DFT results

crystal  case  method  remark  log10(equilibrium coverage) of the molecularly adsorbed species at 250 °C, as a fraction of sites and with reactions neglected
Cu₂O(100) with bridging OH at an areal density of 5.6/nm², standing in for copper's native oxide  tricarbonyl(trimethylenemethane)ruthenium adsorbed on a full inhibitor layer of ethanol (bound by EtOH + OH* → C2H5O* + H2O; 5.6 per nm²), surface cell area 1.43 nm², p = 10 Pa  transition-state theory on HSE06-D3(BJ)//r2SCAN+rVV10  not checked against measurements; with estimated vibrations  -10.3